DFT results

compound & space group & theory & result \\
\hline
ClO₄PSc₄ & C2/m & GGA-PBE & computed smallest direct gap 1.068 eV \\
Cd₇HgS₆Te₂ & P3m1 & Stillinger-Weber (force field) & elastic modulus C44 29.02 GPa; Poisson's ratio from the Hill-averaged bulk and shear moduli 0.270; polycrystalline P-wave velocity 4.211 km s⁻¹; vt (polycrystal) 2.365 km s⁻¹; Debye temperature from elastic constants 261.5 K \\